1. zinc-blende indium phosphide, Cr substituting for In: HSE06 E<sub>ZPL</sub> (hole capture, initial charge -1) 0.81 eV, lattice reorganization energy λ (h⁺ capture, initial q = -1) 0.17 eV, average vibrational quantum for hole capture by a center of charge -1 26 meV, luminescence band maximum for radiative capture of a hole by the defect with charge -1 0.65 eV, free-to-bound emission linewidth at 300 K (hole capture in charge state -1) 0.23 eV
2. Lu<sub>2</sub>WO<sub>6</sub> (P2/c), W-on-Lu antisite defect, site 4g at 0.3 0.32 0.92: r²SCAN with HSE06 band edges (remark: further charges may be stable) E<sub>ZPL</sub> (hole capture, initial charge +2) 3.34 eV, lattice reorganization energy λ (h⁺ capture, initial q = +2) 0.96 eV, average vibrational quantum for hole capture by a center of charge +2 72 meV, lower bound on the Huang–Rhys factor S for hole capture in charge state +2 13.4, classical nonradiative hole-trapping barrier (defect charge +2 before capture) 1.47 eV, luminescence band maximum for radiative capture of a hole by the defect with charge +2 2.38 eV
3. Sr<sub>3</sub>InRhO<sub>6</sub> (R-3c), Fe substituting for Rh: r²SCAN with HSE06 band edges E<sub>ZPL</sub> (hole capture, initial charge -1) 2.72 eV, lattice reorganization energy λ (h⁺ capture, initial q = -1) 0.80 eV, average vibrational quantum for hole capture by a center of charge -1 58 meV, lower bound on the Huang–Rhys factor S for hole capture in charge state -1 13.7, classical nonradiative hole-trapping barrier (defect charge -1 before capture) 1.16 eV, luminescence band maximum for radiative capture of a hole by the defect with charge -1 1.92 eV
4. La2Zr2O7 (Fd-3m), interstitial Zr: r²SCAN with HSE06 band edges (remark: further charges may be stable) E<sub>ZPL</sub> (hole capture, initial charge +2) 3.86 eV
5. K2NiF4-type Ca2GeO4 (I4/mmm), interstitial Ge: r²SCAN with HSE06 band edges E<sub>ZPL</sub> (hole capture, initial charge 0) 3.01 eV, lattice reorganization energy λ (h⁺ capture, initial q = 0) 1.96 eV, luminescence band maximum for radiative capture of a hole by the defect with charge 0 1.05 eV
6. SrZr4(PO4)6 (R-3), Nb on Zr's site, site 6c at 0 0 0.36: r²SCAN with HSE06 band edges E<sub>ZPL</sub> (hole capture, initial charge 0) 4.22 eV
7. Bi<sub>6</sub>HfO<sub>8</sub>(PO<sub>4</sub>)<sub>2</sub> (C2), Nb substituting for Hf: r²SCAN with HSE06 band edges (remark: further charges may be stable) E<sub>ZPL</sub> (hole capture, initial charge 0) 3.49 eV
8. anatase titanium dioxide (I4<sub>1</sub>/amd), Si in an interstitial position: DD-RSH-CAM E<sub>ZPL</sub> (hole capture, initial charge +3) 4.39 eV, classical nonradiative hole-trapping barrier (defect charge +3 before capture) 1.91 eV, luminescence band maximum for radiative capture of a hole by the defect with charge +3 3.12 eV